r2SCAN+rVV10 run on amorphous SiO2 with 4.1 OH per 100 Å² of surface, reaction O-[C4H12NSi]* + HfCl4 → O-HfCl3* + [C4H12NSi]Cl at a full inhibitor layer of bis(dimethylamino)dimethylsilane (bound by SiMe2(NMe2)2 + H* → SiC4H12N* + C2H7N; 2.1 per nm²), less one molecule per cell,, lateral cell area: 1.45 nm² (remark: one patch of a glass that a learned potential made; the reference layer relaxed to a lower form; the slab has a lower form) finished: interatomic distance between the reacting silicon and chlorine atoms at the transition state = 2.71 Å, interatomic distance between the reacting hafnium and oxygen atoms at the transition state = 2.09 Å, interatomic distance between the reacting silicon and oxygen atoms at the transition state = 2.35 Å, interatomic distance between the reacting hafnium and chlorine atoms at the transition state = 2.55 Å